First-principles data

Q: What does HSE06 hybrid DFT give for PbS2Se2Sn3 (P4/mmm, no. 123) (remark: doubtful: it includes the strain energy of another functional's geometry)?
A: The energy of mixing from Sn3PbSe4 and Sn3PbS4 in the Pm-3m structure is 16.17 meV/atom.

Task: estimate the DFT (PBEsol) result for Sn3PbSe3S (P4/mmm) (remark: doubtful: the cell and its end members may not have kept one structure).
Answer: energy of mixing from Sn3PbSe4 and Sn3PbS4 in the Pm-3m structure 8.149 meV/atom